Simulation summary

At the r2SCAN+rVV10 level, ordered Mg0.5Hg0.5Se(11-20) surface in P3m1, No. 156 (top layer MgHgSe2, then MgHgSe2, from the bulk band edges) shows an E_vac − E_VBM of 5.70 eV.
According to DFT (r2SCAN), a disordered solid solution of Al0.75Hf0.25B2 in P6/mmm, No. 191 has a mean Al–B NN distance of 2.42 angstrom and a mean Hf–B NN distance of 2.47 angstrom.